| formula | case | functional | remark | difference of the Hf 4f binding energy from that of gaseous HfF4 (the solid's counted from the Fermi level, and the gas's from the vacuum level) [eV] |
|---|---|---|---|---|
| W(001)/o-Hf0.5Zr0.5O2/W(001) capacitor | Hf atom (bonded to 5 O at 2.10 to 2.23 Å, 1 F at 2.17 Å and 1 W at 3.74 Å; bonded to the added F; 2.6 Å into the orthorhombic Hf0.5Zr0.5O2 from the electrode's outer plane that the polarization points towards) at F on O's site (2.1 Å into the orthorhombic Hf0.5Zr0.5O2 from the electrode's outer plane that the polarization points towards) in a stack | LAK ΔSCF on r2SCAN geometries | atoms' shifts narrowly missed their lab check; one small model of the interface; a final state screened by an electron from the metal, up to 1 eV under the poorly screened one; the oxide's binding energies are probably too high | -8.72 |
| TiN(001)–monoclinic HfO2(010)–TiN(001) sandwich structure | Hf atom (bonded to 6 O at 2.14 to 2.48 Å and 1 Hf at 3.08 Å; 2.1 Å from the defect's centre; 3.1 Å into the monoclinic HfO2(010) from the electrode's outer plane) at an O vacancy (4.4 Å into the monoclinic HfO2(010) from the electrode's outer plane) in a stack | LAK ΔSCF on r2SCAN geometries | atoms' shifts narrowly missed their lab check; one small model of the interface; the stack has a lower, rebuilt form; a final state screened by an electron from the metal, up to 1 eV under the poorly screened one; the oxide's binding energies are probably too high | -9.12 |